Calculated properties

G0W0@ωB97X-D3(BJ)//ωB97X-D3(BJ) gives gaseous Ni(vtms)(CO)2 (name: dicarbonyl(vinyltrimethylsilane)nickel) (remark: not checked against measurements) a vertical ionization energy from occupied level 7 (counted from the HOMO, degenerate levels as one) of 10.9 eV, a vertical ionization energy from occupied level 8 (counted from the HOMO, degenerate levels as one) of 11.1 eV, a vertical ionization energy from occupied level 9 (counted from the HOMO, degenerate levels as one) of 13.7 eV, a vertical ionization energy from occupied level 10 (counted from the HOMO, degenerate levels as one) of 14.3 eV, a vertical ionization energy from occupied level 11 (counted from the HOMO, degenerate levels as one) of 14.6 eV and a vertical ionization energy from occupied level 12 (counted from the HOMO, degenerate levels as one) of 14.8 eV.
G0W0@ωB97X-D3(BJ)//ωB97X-D3(BJ) predicts that gaseous ZrCl2 (name: zirconium dichloride) (remark: not checked against measurements) has a vertical ionization energy from occupied level 7 (counted from the HOMO, degenerate levels as one) of 24.3 eV, a vertical ionization energy from occupied level 8 (counted from the HOMO, degenerate levels as one) of 37.2 eV and a vertical ionization energy from occupied level 9 (counted from the HOMO, degenerate levels as one) of 38.3 eV.
G0W0@ωB97X-D3(BJ)//ωB97X-D3(BJ) gives gaseous LuMe3 (name: trimethyllutetium) (remark: not checked against measurements) a vertical ionization energy from occupied level 7 (counted from the HOMO, degenerate levels as one) of 15.6 eV, a vertical ionization energy from occupied level 8 (counted from the HOMO, degenerate levels as one) of 20.9 eV and a vertical ionization energy from occupied level 9 (counted from the HOMO, degenerate levels as one) of 35.6 eV.
G0W0@ωB97X-D3(BJ)//ωB97X-D3(BJ) gives gaseous SO2Br (name: bromodioxosulfur) (remark: not checked against measurements) a vertical ionization energy from occupied level 7 (counted from the HOMO, degenerate levels as one) of 13.7 eV, a vertical ionization energy from occupied level 8 (counted from the HOMO, degenerate levels as one) of 14.0 eV, a vertical ionization energy from occupied level 9 (counted from the HOMO, degenerate levels as one) of 16.7 eV, a vertical ionization energy from occupied level 10 (counted from the HOMO, degenerate levels as one) of 16.7 eV, a vertical ionization energy from occupied level 11 (counted from the HOMO, degenerate levels as one) of 17.1 eV and a vertical ionization energy from occupied level 12 (counted from the HOMO, degenerate levels as one) of 17.4 eV.
G0W0@ωB97X-D3(BJ)//ωB97X-D3(BJ) predicts that gaseous GeMe2F (name: fluorodimethylgermanium) (remark: not checked against measurements) has a vertical ionization energy from occupied level 7 (counted from the HOMO, degenerate levels as one) of 14.1 eV, a vertical ionization energy from occupied level 8 (counted from the HOMO, degenerate levels as one) of 14.5 eV, a vertical ionization energy from occupied level 9 (counted from the HOMO, degenerate levels as one) of 14.8 eV, a vertical ionization energy from occupied level 10 (counted from the HOMO, degenerate levels as one) of 15.0 eV, a vertical ionization energy from occupied level 11 (counted from the HOMO, degenerate levels as one) of 16.9 eV and a vertical ionization energy from occupied level 12 (counted from the HOMO, degenerate levels as one) of 17.4 eV.
G0W0@ωB97X-D3(BJ)//ωB97X-D3(BJ) gives gaseous SiMe2Et (name: ethyldimethylsilicon) (remark: not checked against measurements) a vertical ionization energy from occupied level 7 (counted from the HOMO, degenerate levels as one) of 14.2 eV, a vertical ionization energy from occupied level 8 (counted from the HOMO, degenerate levels as one) of 14.5 eV, a vertical ionization energy from occupied level 9 (counted from the HOMO, degenerate levels as one) of 15.3 eV, a vertical ionization energy from occupied level 10 (counted from the HOMO, degenerate levels as one) of 15.5 eV, a vertical ionization energy from occupied level 11 (counted from the HOMO, degenerate levels as one) of 15.9 eV and a vertical ionization energy from occupied level 12 (counted from the HOMO, degenerate levels as one) of 20.3 eV.
G0W0@ωB97X-D3(BJ)//ωB97X-D3(BJ) gives gaseous LaI2(OH) (name: hydroxodiiodolanthanum) (remark: not checked against measurements) a vertical ionization energy from occupied level 7 (counted from the HOMO, degenerate levels as one) of 20.0 eV, a vertical ionization energy from occupied level 8 (counted from the HOMO, degenerate levels as one) of 26.2 eV, a vertical ionization energy from occupied level 9 (counted from the HOMO, degenerate levels as one) of 26.8 eV and a vertical ionization energy from occupied level 10 (counted from the HOMO, degenerate levels as one) of 30.6 eV.
G0W0@ωB97X-D3(BJ)//ωB97X-D3(BJ) predicts that gaseous Zr(OiPr) (name: isopropoxozirconium) (remark: not checked against measurements) has a vertical ionization energy from occupied level 7 (counted from the HOMO, degenerate levels as one) of 14.1 eV, a vertical ionization energy from occupied level 8 (counted from the HOMO, degenerate levels as one) of 15.2 eV, a vertical ionization energy from occupied level 9 (counted from the HOMO, degenerate levels as one) of 15.8 eV, a vertical ionization energy from occupied level 10 (counted from the HOMO, degenerate levels as one) of 16.6 eV, a vertical ionization energy from occupied level 11 (counted from the HOMO, degenerate levels as one) of 19.6 eV and a vertical ionization energy from occupied level 12 (counted from the HOMO, degenerate levels as one) of 22.8 eV.
G0W0@ωB97X-D3(BJ)//ωB97X-D3(BJ) gives gaseous SiH2(OH) (name: dihydrido(hydroxo)silicon) (remark: not checked against measurements) a vertical ionization energy from occupied level 7 (counted from the HOMO, degenerate levels as one) of 14.2 eV, a vertical ionization energy from occupied level 8 (counted from the HOMO, degenerate levels as one) of 15.9 eV, a vertical ionization energy from occupied level 9 (counted from the HOMO, degenerate levels as one) of 16.4 eV, a vertical ionization energy from occupied level 10 (counted from the HOMO, degenerate levels as one) of 19.1 eV, a vertical ionization energy from occupied level 11 (counted from the HOMO, degenerate levels as one) of 19.3 eV and a vertical ionization energy from occupied level 12 (counted from the HOMO, degenerate levels as one) of 31.7 eV.
G0W0@ωB97X-D3(BJ)//ωB97X-D3(BJ) gives gaseous MoF5(OH) (name: pentafluoro(hydroxo)molybdenum) (remark: not checked against measurements) a vertical ionization energy from occupied level 7 (counted from the HOMO, degenerate levels as one) of 18.0 eV, a vertical ionization energy from occupied level 8 (counted from the HOMO, degenerate levels as one) of 18.9 eV, a vertical ionization energy from occupied level 9 (counted from the HOMO, degenerate levels as one) of 20.2 eV, a vertical ionization energy from occupied level 10 (counted from the HOMO, degenerate levels as one) of 32.7 eV, a vertical ionization energy from occupied level 11 (counted from the HOMO, degenerate levels as one) of 36.5 eV and a vertical ionization energy from occupied level 12 (counted from the HOMO, degenerate levels as one) of 37.3 eV.
G0W0@ωB97X-D3(BJ)//ωB97X-D3(BJ) predicts that gaseous Si(OH)(OEt) (name: ethoxo(hydroxo)silicon) has a vertical ionization energy from occupied level 7 (counted from the HOMO, degenerate levels as one) of 14.3 eV, a vertical ionization energy from occupied level 8 (counted from the HOMO, degenerate levels as one) of 14.9 eV, a vertical ionization energy from occupied level 9 (counted from the HOMO, degenerate levels as one) of 16.3 eV, a vertical ionization energy from occupied level 10 (counted from the HOMO, degenerate levels as one) of 16.8 eV and a vertical ionization energy from occupied level 11 (counted from the HOMO, degenerate levels as one) of 18.7 eV.
G0W0@ωB97X-D3(BJ)//ωB97X-D3(BJ) predicts that gaseous MoO2(OH)2 (name: dihydroxodioxomolybdenum) (remark: not checked against measurements) has a vertical ionization energy from occupied level 7 (counted from the HOMO, degenerate levels as one) of 15.0 eV, a vertical ionization energy from occupied level 8 (counted from the HOMO, degenerate levels as one) of 18.0 eV, a vertical ionization energy from occupied level 9 (counted from the HOMO, degenerate levels as one) of 28.5 eV and a vertical ionization energy from occupied level 10 (counted from the HOMO, degenerate levels as one) of 31.4 eV.
G0W0@ωB97X-D3(BJ)//ωB97X-D3(BJ) gives gaseous PtOF (name: fluorooxoplatinum) (remark: not checked against measurements; a ground state's spin is unsure) a vertical ionization energy from occupied level 7 (counted from the HOMO, degenerate levels as one) of 14.3 eV, a vertical ionization energy from occupied level 8 (counted from the HOMO, degenerate levels as one) of 14.7 eV, a vertical ionization energy from occupied level 9 (counted from the HOMO, degenerate levels as one) of 16.3 eV, a vertical ionization energy from occupied level 10 (counted from the HOMO, degenerate levels as one) of 16.4 eV, a vertical ionization energy from occupied level 11 (counted from the HOMO, degenerate levels as one) of 17.3 eV and a vertical ionization energy from occupied level 12 (counted from the HOMO, degenerate levels as one) of 28.8 eV.
G0W0@ωB97X-D3(BJ)//ωB97X-D3(BJ) predicts that gaseous Fe(CO)3(PF3) (name: tricarbonyl(trifluorophosphine)iron) (remark: not checked against measurements; a ground state's spin is unsure) has a vertical ionization energy from occupied level 7 (counted from the HOMO, degenerate levels as one) of 13.1 eV, a vertical ionization energy from occupied level 8 (counted from the HOMO, degenerate levels as one) of 15.0 eV, a vertical ionization energy from occupied level 9 (counted from the HOMO, degenerate levels as one) of 15.1 eV, a vertical ionization energy from occupied level 10 (counted from the HOMO, degenerate levels as one) of 15.3 eV, a vertical ionization energy from occupied level 11 (counted from the HOMO, degenerate levels as one) of 15.7 eV and a vertical ionization energy from occupied level 12 (counted from the HOMO, degenerate levels as one) of 16.0 eV.
G0W0@ωB97X-D3(BJ)//ωB97X-D3(BJ) predicts that gaseous FeBr(CO)4 (name: bromotetracarbonyliron) (remark: not checked against measurements) has a vertical ionization energy from occupied level 7 (counted from the HOMO, degenerate levels as one) of 9.8 eV, a vertical ionization energy from occupied level 8 (counted from the HOMO, degenerate levels as one) of 9.9 eV, a vertical ionization energy from occupied level 9 (counted from the HOMO, degenerate levels as one) of 10.1 eV, a vertical ionization energy from occupied level 10 (counted from the HOMO, degenerate levels as one) of 10.4 eV, a vertical ionization energy from occupied level 11 (counted from the HOMO, degenerate levels as one) of 10.5 eV and a vertical ionization energy from occupied level 12 (counted from the HOMO, degenerate levels as one) of 10.7 eV.
G0W0@ωB97X-D3(BJ)//ωB97X-D3(BJ) predicts that gaseous InMe(iBu) (name: isobutyl(methyl)indium) (remark: not checked against measurements) has a vertical ionization energy from occupied level 7 (counted from the HOMO, degenerate levels as one) of 12.6 eV, a vertical ionization energy from occupied level 8 (counted from the HOMO, degenerate levels as one) of 12.9 eV, a vertical ionization energy from occupied level 9 (counted from the HOMO, degenerate levels as one) of 13.5 eV, a vertical ionization energy from occupied level 10 (counted from the HOMO, degenerate levels as one) of 13.9 eV, a vertical ionization energy from occupied level 11 (counted from the HOMO, degenerate levels as one) of 14.9 eV and a vertical ionization energy from occupied level 12 (counted from the HOMO, degenerate levels as one) of 15.8 eV.
G0W0@ωB97X-D3(BJ)//ωB97X-D3(BJ) predicts that gaseous Ti(SiMe3)Cl3 (name: trichloro(trimethylsilyl)titanium) (remark: not checked against measurements) has a vertical ionization energy from occupied level 7 (counted from the HOMO, degenerate levels as one) of 13.6 eV, a vertical ionization energy from occupied level 8 (counted from the HOMO, degenerate levels as one) of 13.7 eV, a vertical ionization energy from occupied level 9 (counted from the HOMO, degenerate levels as one) of 14.2 eV, a vertical ionization energy from occupied level 10 (counted from the HOMO, degenerate levels as one) of 14.7 eV, a vertical ionization energy from occupied level 11 (counted from the HOMO, degenerate levels as one) of 15.9 eV and a vertical ionization energy from occupied level 12 (counted from the HOMO, degenerate levels as one) of 22.3 eV.
G0W0@ωB97X-D3(BJ)//ωB97X-D3(BJ) predicts that gaseous Co(vtms)(CO)2(NO) (name: dicarbonyl(nitrosyl)(vinyltrimethylsilane)cobalt) (remark: not checked against measurements; spin-contaminated) has a vertical ionization energy from occupied level 7 (counted from the HOMO, degenerate levels as one) of 9.7 eV, a vertical ionization energy from occupied level 8 (counted from the HOMO, degenerate levels as one) of 10.4 eV, a vertical ionization energy from occupied level 9 (counted from the HOMO, degenerate levels as one) of 10.6 eV, a vertical ionization energy from occupied level 10 (counted from the HOMO, degenerate levels as one) of 10.6 eV, a vertical ionization energy from occupied level 11 (counted from the HOMO, degenerate levels as one) of 10.6 eV and a vertical ionization energy from occupied level 12 (counted from the HOMO, degenerate levels as one) of 11.0 eV.
G0W0@ωB97X-D3(BJ)//ωB97X-D3(BJ) predicts that gaseous Ru(CO)4(thf) (name: tetracarbonyl(tetrahydrofuran)ruthenium) (remark: not checked against measurements) has a vertical ionization energy from occupied level 7 (counted from the HOMO, degenerate levels as one) of 13.6 eV, a vertical ionization energy from occupied level 8 (counted from the HOMO, degenerate levels as one) of 14.5 eV, a vertical ionization energy from occupied level 9 (counted from the HOMO, degenerate levels as one) of 14.9 eV, a vertical ionization energy from occupied level 10 (counted from the HOMO, degenerate levels as one) of 15.2 eV, a vertical ionization energy from occupied level 11 (counted from the HOMO, degenerate levels as one) of 15.4 eV and a vertical ionization energy from occupied level 12 (counted from the HOMO, degenerate levels as one) of 15.6 eV.
G0W0@ωB97X-D3(BJ)//ωB97X-D3(BJ) predicts that gaseous TaEtCl (name: chloro(ethyl)tantalum) (remark: not checked against measurements; a ground state's spin is unsure) has a vertical ionization energy from occupied level 7 (counted from the HOMO, degenerate levels as one) of 13.7 eV, a vertical ionization energy from occupied level 8 (counted from the HOMO, degenerate levels as one) of 14.5 eV, a vertical ionization energy from occupied level 9 (counted from the HOMO, degenerate levels as one) of 15.3 eV, a vertical ionization energy from occupied level 10 (counted from the HOMO, degenerate levels as one) of 16.1 eV, a vertical ionization energy from occupied level 11 (counted from the HOMO, degenerate levels as one) of 21.1 eV and a vertical ionization energy from occupied level 12 (counted from the HOMO, degenerate levels as one) of 24.5 eV.
G0W0@ωB97X-D3(BJ)//ωB97X-D3(BJ) gives gaseous Si(O)HMe (name: hydrido(methyl)oxosilicon) (remark: not checked against measurements) a vertical ionization energy from occupied level 7 (counted from the HOMO, degenerate levels as one) of 23.7 eV and a vertical ionization energy from occupied level 8 (counted from the HOMO, degenerate levels as one) of 28.4 eV.
G0W0@ωB97X-D3(BJ)//ωB97X-D3(BJ) predicts that gaseous SiCl2(thf) (name: dichloro(tetrahydrofuran)silicon) has a vertical ionization energy from occupied level 7 (counted from the HOMO, degenerate levels as one) of 12.9 eV, a vertical ionization energy from occupied level 8 (counted from the HOMO, degenerate levels as one) of 13.2 eV, a vertical ionization energy from occupied level 9 (counted from the HOMO, degenerate levels as one) of 13.4 eV, a vertical ionization energy from occupied level 10 (counted from the HOMO, degenerate levels as one) of 13.8 eV, a vertical ionization energy from occupied level 11 (counted from the HOMO, degenerate levels as one) of 14.1 eV and a vertical ionization energy from occupied level 12 (counted from the HOMO, degenerate levels as one) of 15.2 eV.
G0W0@ωB97X-D3(BJ)//ωB97X-D3(BJ) gives gaseous SiCl2I2 (name: dichlorodiiodosilane) a vertical ionization energy from occupied level 7 (counted from the HOMO, degenerate levels as one) of 12.6 eV, a vertical ionization energy from occupied level 8 (counted from the HOMO, degenerate levels as one) of 14.0 eV, a vertical ionization energy from occupied level 9 (counted from the HOMO, degenerate levels as one) of 14.8 eV and a vertical ionization energy from occupied level 10 (counted from the HOMO, degenerate levels as one) of 17.4 eV.
G0W0@ωB97X-D3(BJ)//ωB97X-D3(BJ) gives gaseous GeCl3(NEt2) (name: trichloro(diethylamino)germane) a vertical ionization energy from occupied level 7 (counted from the HOMO, degenerate levels as one) of 12.9 eV, a vertical ionization energy from occupied level 8 (counted from the HOMO, degenerate levels as one) of 13.4 eV, a vertical ionization energy from occupied level 9 (counted from the HOMO, degenerate levels as one) of 14.0 eV, a vertical ionization energy from occupied level 10 (counted from the HOMO, degenerate levels as one) of 14.0 eV, a vertical ionization energy from occupied level 11 (counted from the HOMO, degenerate levels as one) of 14.1 eV and a vertical ionization energy from occupied level 12 (counted from the HOMO, degenerate levels as one) of 14.9 eV.